Computed values

Compound; Theory; Remark; Carbon-nitrogen distance in the activated complex (bond being broken) [Å]; Transition-state imaginary-mode wavenumber with immobile slab atoms, sign dropped [cm^-1]; net Bader charge of the adsorbate at the transition state [e]; ΔE_ZPE‡ for the forward reaction [eV]
scission of surface-bound CH3N(C)CH2CH2N into surface-bound CH3NCH2CH2N and a carbon adatom on the Al/Ni termination of NiAl(110); rev-vdW-DF2; -; 2.09; 231; -3.18; -0.06
the reaction CH3NH* → CH3* + NH* on Al/Co-terminated CoAl(110); rev-vdW-DF2; -; 1.89; 617; -0.86; -0.10
the reaction CN* → C* + N* on Si-terminated CoSi2(111); rev-vdW-DF2; a much lower path may exist; 2.15; 251; -3.19; -0.05